DFT results

Crystal  Case  Functional  Remark  ¹⁷O C_Q [MHz]
low-density amorphous InGaZnO4 (4.75 g/cm³)  O atom (bonded to 1 Ga and 2 Zn at 1.83 to 1.93 Å), sample 5, generated by quenching, no defect introduced  HSE06 on r2SCAN geometries  such values missed their lab check; a learned potential made the glass  4.75